Simulation summary

Q: What does r²SCAN give for Zr2Si3C4Ge (R3m)?
A: The computed band gap is 0.00 eV.

Task: estimate the GGA-PBE result for Pd$_2$AgRu (Fm$\bar{3}$m).
Answer: volume 16.0 Å³ per atom

Q: What does PET-OMat-S (machine-learned potential) give for PbSnSTe (P4/mmm)?
A: The volume is 30.6 Å³ per atom.

Q: What does PET-OMAD-S (machine-learned potential) give for Ga3InN4 (Cm)?
A: The volume is 12.4 Å³ per atom.